First-principles data

InGaZnO₄ (amorphous, low density, 5.53 g/cm³), In atom (bonded to 4 O; 3.28 Å from the defect) at an O vacancy holding one H (charge +1; as H on metal; the missing O was bonded to 1 In, 1 Ga and 2 Zn; nearest metals Ga at 1.9 Å, Zn at 2.0 Å, In at 2.3 Å, Zn at 2.6 Å and Ga at 3.5 Å) by HSE06 on r²SCAN geometries (remark: such values missed their lab check, which had only other elements; a learned potential made the glass; the sign means little, as η is near 1) → quadrupole coupling C_Q of ¹¹⁵In 197 MHz